Calculated properties

| Compound | System | Theory | Remark | ΔBE(Hf 4f7/2) vs. the substrate peak [eV] |
|---|---|---|---|---|
| amorphous HfO$_2$ with 6.7 F atoms/nm² | surface Hf atom (bonded to 7 O, and to F of the adsorbate; 4.5 Å below the adsorbate-free surface's top heavy atom) beside reacted ClF3 (split into ClF2 (on Hf) and F (on Hf)), 0.84 nm⁻² coverage | PBEsol ΔSCF on r2SCAN+rVV10 geometries | its lab check passed, but had no case like this; one small patch, and a learned potential made the glass; the surface is metastable, as it has a lower form; other products may be lower; less sure for a transition metal in a compound | 0.10 |